Simulation summary

HSE06 with spin-orbit coupling where it matters, over all directions gives spinel Ga2MgO4 an electron band mass of 0.31 mₑ.
r2SCAN, without spin-orbit coupling, over all directions gives orthorhombic Be3Zn2MgS6 (Pna21) an electron band mass of 0.69 mₑ.
r2SCAN+rVV10, without spin-orbit coupling, over all directions predicts that rhombohedral YKS2 (R-3m) has an electron band mass of 0.57 mₑ.
HSE06 with spin-orbit coupling where it matters, over all directions gives hexagonal AuLuO2 (P63/mmc) an electron band mass of 0.46 mₑ.
r2SCAN+rVV10, without spin-orbit coupling, over all directions gives monoclinic Ba2SiS4 (P21/m) an electron band mass of 1.01 mₑ.
HSE06 with spin-orbit coupling where it matters, over all directions predicts that Sr2GeO4 (I4/mmm) (carriers: electrons) has an electron band mass of 0.41 mₑ.
HSE06 with spin-orbit coupling where it matters, over all directions gives tetragonal TiZr3Ba4O12 (P4/mmm) an electron band mass of 0.75 mₑ.
r2SCAN+rVV10 gives trigonal AlHoTeO6 (P312) an electron band mass of 0.54 mₑ.
r2SCAN+rVV10 predicts that GeSbO3(AsO4) (P21) has an electron band mass of 0.43 mₑ.
r2SCAN, without spin-orbit coupling, over all directions gives tetragonal BeHgS2 (I-42d) an electron band mass of 0.26 mₑ.
r²SCAN predicts that SrAu2SnSe4 (I222) has an electron band mass of 0.57 mₑ.
r2SCAN, without spin-orbit coupling, over all directions gives SiC (P63) an electron band mass of 0.38 mₑ. In the lab, SiC (α, P63mc) shows an electron mass of 0.6 m_e (averaged effective mass).
r2SCAN, without spin-orbit coupling, over all directions predicts that monoclinic TiBiNaO4 (P21/c) has an electron band mass of 1.43 mₑ.
r2SCAN+rVV10 predicts that tetragonal TbCsTeCl2 (P4/mbm) has an electron band mass of 0.47 mₑ.
r2SCAN+rVV10 gives GaVI2Br (Cmcm) an electron band mass of 1.82 mₑ.
HSE06 with spin-orbit coupling where it matters, over all directions predicts that orthorhombic ZnGeO3 (Pnma) has an electron band mass of 0.27 mₑ.